Crystal & Symmetry & Case & Method & Result & experiment \\
\hline
β-lead(II) oxide & Pbcm, No. 57 & - & r2SCAN+rVV10 & ρ_calc 9.64 g/cc; formation energy with respect to competing phases -193 meV atom⁻¹; E_coh per atom 4.24 eV/atom & density = 9.64 g/cm³ (massicot (orthorhombic)), cohesive energy = 3.4134 eV per atom (yellow, 0 K) \\
Y32Si45 & Cmm2, No. 35 & nonmagnetic calculation & r2SCAN & ρ_calc 4.35 g/cc; E_coh per atom 5.21 eV/atom; density of states at the Fermi level 0.338 per eV per atom & - \\
SrNi2(PO4)2 & P-1, No. 2 & - & r2SCAN+U & ρ_calc 4.37 g/cc; formation energy with respect to competing phases -6 meV atom⁻¹ & - \\
Sc2Co & I4/mcm, No. 140 & - & r2SCAN+rVV10 & ρ_calc 4.45 g/cc; formation energy with respect to competing phases 68 meV atom⁻¹; E_coh per atom 4.60 eV/atom; density of states at the Fermi level 0.97 per eV per atom & - \\